rock-salt MgO, vanadium substituting for magnesium, +1 charge state, total spin 1, point group close to D4h | r2SCAN on HSE06 geometries | total spin-up minus spin-down population of the Mg atoms 0.01 electrons | total spin-up minus spin-down population of the O atoms 0.15 electrons | total spin-up minus spin-down population of the V atoms 1.83 electrons